Simulation summary

Pd2V2Hf (Cmcm, No. 63) / BLYP (remark: doubtful: it includes the strain energy of another functional's geometry) / energy of mixing from V3Pd2 and Hf3Pd2 in the I4/mmm structure 17.44 meV/atom